Computed values

gas-phase dissociation HfF4(NMe3)⁺ (in loosely held pieces) → HfF3(NMe3) + F⁺ by ωB97M-V//ωB97X-D3(BJ) (remark: not checked against measurements) => 0 K dissociation energy 15.76 eV